β′-ZnAg (space group Pm-3m); LDA; electronic DOS in a window of about ±0.2 eV centered on the Fermi energy: 0.229 states/eV per atom; ⟨v_F⟩: 14.54 10⁵ m/s
wurtzite cadmium telluride; PBEsol; lowest optical-branch frequency at the BZ center (negative for an imaginary mode): 26.34 cm^-1